Simulation summary

When Ti$_2$VMoN$_2$ (space group No. 44) is calculated with DFT-PBEsol, the formation energy is -1.07 eV atom⁻¹.
We ran optB86b-vdW on Al$_3$RhGa$_2$ (space group No. 71) (remark: doubtful: it includes the strain energy of another functional's geometry) and found that its formation energy is -0.28 eV atom⁻¹.
We ran optB86b-vdW on ordered GaP$_{0.4}$Sb$_{0.6}$ (space group No. 119) (remark: doubtful: it includes the strain energy of another functional's geometry) and found that its formation energy is -0.17 eV atom⁻¹.
We ran DFT (r2SCAN) on AgMnAlTe$_3$ (space group No. 1) and found that its formation energy is -0.48 eV atom⁻¹.
We ran WC on Sr4CdO5 (space group I4/mmm) (remark: doubtful: it includes the strain energy of another functional's geometry) and found that its formation energy is -2.46 eV atom⁻¹.
When Mg$_2$SnSiAs$_4$ (space group No. 82) is calculated with LAK, the formation energy is -0.38 eV atom⁻¹.
We ran hybrid DFT (HSE06) on TiZr$_2$Al (space group No. 139) (remark: doubtful: it includes the strain energy of another functional's geometry) and found that its formation energy is -0.23 eV atom⁻¹.
We ran DFT-PBEsol on In$_2$AlGaS$_2$TeSe (space group No. 6) and found that its formation energy is -0.48 eV atom⁻¹.
When In5GaNP4As (space group R3) is calculated with DFT-PBEsol, the formation energy is -0.17 eV atom⁻¹.
We ran DFT-PBEsol on NaSnH (space group No. 11) and found that its formation energy is -0.14 eV atom⁻¹.
We ran DFT-PBEsol on Hf$_3$In (space group No. 223) and found that its formation energy is -0.15 eV atom⁻¹.
When Ti6IrBi (space group Pm-3, no. 200) is calculated with hybrid DFT (HSE06), the formation energy is -0.40 eV atom⁻¹.